Simulation summary

CsKPdSi2 in P-6m2 was studied in HSE, where its calculated bandgap equals 0.99 eV.
Within HSE, TaZnAl2 in I4/mmm is found to have a calculated bandgap of 0.00 eV.
Within HSE, Ta3Nb2W3 in Immm is found to have a calculated bandgap of 0.00 eV.
Sn3P4 in P-43m ((111)-plane biaxial strain: +1.6%) was studied in DD-RSH-CAM, where its calculated bandgap equals 1.27 eV.